Calculated properties

Task: estimate the PBEsol ΔSCF on r2SCAN+rVV10 geometries result for a surface Zr atom (bonded to 6 O, and to O of the adsorbate; 1.6 Å below the adsorbate-free surface's top heavy atom) beside intact adsorbed W(CO)6 on (1̄11)-oriented monoclinic ZrO₂ after surface hydroxylation (4.5 × 10¹⁴ OH/cm² in bridging sites) (surface coverage 0.75 nm⁻²) (remark: its lab check passed, but had no case like this; its calibration, in a metal, may not carry over; less sure for a transition metal in a compound).
Answer: Zr 3d5/2 core-level binding energy (CLBE, from the surface's pre-adsorption vacuum level, aligned to one measured peak) 185.61 eV